DFT results

Task: estimate the r2SCAN+U+rVV10 result for KTl2WCl8 (P2/m).
Answer: W spin moment magnitude (with SOC) 0.69 μB

Task: estimate the r²SCAN result for Sc2CrMn3 (P6_3/mmc).
Answer: Sc 3d partial density of states at the Fermi level per eV per Sc atom 1.12, Cr 3d partial density of states at the Fermi level per eV per Cr atom 0.53 and Mn 3d partial density of states at the Fermi level per eV per Mn atom 0.55

Q: What does r²SCAN give for Ni2S3 (R-3c)?
A: The intraband plasma frequency is 2.07 eV, the Fermi velocity v_F (rms) is 2.80 ×10⁵ m/s, the ρλ is 35.7 ×10⁻¹⁶ Ω m², the minimum plasma energy ħω_p is 1.95 eV, the maximum plasma energy ħω_p is 2.29 eV and the ρλ along the most favorable axis is 32.1 ×10⁻¹⁶ Ω m².

Q: What does r²SCAN give for RhPtZnGa (Pmmm)?
A: The g(E_F) is 0.21 per eV per atom.

Task: estimate the r2SCAN+rVV10 result for C18H20N6O6 (P-1).
Answer: electron effective mass m* 6.20 mₑ

Task: estimate the r2SCAN+rVV10 result for RbCuCl4 (C2/c).
Answer: convex hull distance ΔE_hull 28 meV atom⁻¹, cohesive energy 2.92 eV per atom and crystallographic density D_x 3.15 g/cm^3

Q: What does r2SCAN+SOC give for Cs2TlZrOF5 (I4mm)?
A: The spin splitting ΔE_VB is 0.00 meV and the magnitude of the conduction-band spin splitting is 60 meV.

Task: estimate the r2SCAN+rVV10 result for C19H13ClO (Pc).
Answer: electron effective mass m* 8.30 mₑ

Task: estimate the r²SCAN result for MgHf4Ru5 (P4/mmm).
Answer: R at λ = 450 nm 47 %, R at λ = 550 nm 46 %, R at λ = 633 nm 51 % and R at λ = 650 nm 51 %

Task: estimate the r²SCAN result for BaYCuS3 (Cmcm).
Answer: principal component of the electric field gradient at the barium site -2.63 ×10²¹ V/m², asymmetry parameter of the electric field gradient at Ba 0.30, unsigned quadrupole coupling constant (QCC) of Ba 15.0 MHz, Ba NQR frequency ν_NQR (highest line) 7.61 MHz, principal component of the electric field gradient at the yttrium site 1.51 ×10²¹ V/m² and asymmetry parameter of the electric field gradient at Y 0.17

Task: estimate the r²SCAN result for PbMn4S8 (R-3m).
Answer: saturation magnetization 0.57 T and electron spin polarisation at ε_F 100 %

Task: estimate the r²SCAN result for LiYCuIn (F-43m).
Answer: E_f -0.43 eV per atom

Task: estimate the r²SCAN result for LaZnGa3 (I4mm).
Answer: wavelength of the dip in reflectivity 480 nm and reflectance at the local minimum of the reflection spectrum 58 %

Q: What does r²SCAN give for RhIrGa2 (P4/mmm)?
A: The imaginary dielectric function ε_2 (interband only) at 3 eV is 13 and the imaginary dielectric function ε_2 (interband only) at 5 eV is 5.4.

Q: What does r²SCAN give for ZrNiSn (P6_3mc)?
A: The intraband plasma frequency is 1.46 eV, the Fermi velocity v_F (rms) is 2.88 ×10⁵ m/s, the ρλ is 85.6 ×10⁻¹⁶ Ω m², the minimum plasma energy ħω_p is 1.06 eV, the maximum plasma energy ħω_p is 1.62 eV and the ρλ along the most favorable axis is 76.5 ×10⁻¹⁶ Ω m².

Q: What does r²SCAN give for CsCO2N6 (P2_1/c)?
A: The E_f is -0.01 eV per atom.

Task: estimate the r²SCAN result for Ba5Ga5As (P-6m2).
Answer: R at λ = 450 nm 48 %, R at λ = 550 nm 47 %, R at λ = 633 nm 53 % and R at λ = 650 nm 54 %

Task: estimate the HSE result for SrIrO3 (C2/c).
Answer: theoretical minimum direct band gap 0.59 eV

Task: estimate the r²SCAN result for Ca3Ni3Al (Cmcm).
Answer: free-carrier plasma energy without interband screening 3.30 eV, minimum principal-axis bare plasma energy ħω_p,min 2.17 eV, lowest-energy plasmon 11.96 eV, quasi-static Q_LSPR (−ε_1/ε_2) at 633 nm 0.33, solar absorptance of an opaque sample 40 % and luminous transmittance T_lum for a 10 nm thin film 33 %

Task: estimate the r²SCAN result for Dy2MgSi2 (P4/mbm).
Answer: average QTAIM charge of Dy 1.38 e, average QTAIM charge of Mg 1.04 e and average QTAIM charge of Si -1.90 e

Task: estimate the r²SCAN result for Y2Mn17C3 (R3).
Answer: distance between the nearest manganese and carbon atoms 1.93 angstrom, Mn–Mn nearest-neighbor distance 2.51 angstrom and distance between the nearest yttrium and carbon atoms 2.57 angstrom

Q: What does r²SCAN give for LaY2In (P4/mmm)?
A: The wavelength of the dip in reflectivity is 610 nm and the reflectance at the local minimum of the reflection spectrum is 53 %.

Q: What does HSE give for NaSr2BiS4 (Imma)?
A: The theoretical band gap is 2.63 eV.

Task: estimate the r²SCAN result for LiCd2GaS4 (I-42m).
Answer: electron effective mass m* 0.24 mₑ